- titanium disilicide [Cmcm], V_Ti–Ar complex, Ar next to 10 Si and 2 Ti: RPBE on rescaled r²SCAN geometries (remark: not checked against measurements; the lowest interstitial has a host atom off its site, which may take a high barrier to reach; the small cell strains the interstitial, raising its energy) binding energy of interstitial argon to the vacancy excluding ZPE (positive for attraction) 4.13 eV, zero-point-corrected vacancy binding energy E_bind of interstitial Ar (ZPE from r2SCAN, positive when binding is favorable) 4.13 eV
- Ti₂AlC (titanium aluminum carbide) [P6₃/mmc], V_C–Ar complex, Ar next to 6 Ti: PBEsol on rescaled r²SCAN geometries (remark: not checked against measurements) binding energy of interstitial argon to the vacancy excluding ZPE (positive for attraction) 0.65 eV, zero-point-corrected vacancy binding energy E_bind of interstitial Ar (ZPE from r2SCAN, positive when binding is favorable) 0.64 eV